{"compound": "Sn2Ge3C(100)", "space_group": "Imm2", "system": "7.8 Å thick film", "method": "GGA-PBEsol", "surface energy [J/m2]": 0.65}
{"compound": "HgTl4S2(100)", "space_group": "P-1", "system": "7.8 Å thick film", "method": "GGA-PBEsol", "surface energy [J/m2]": 0.22}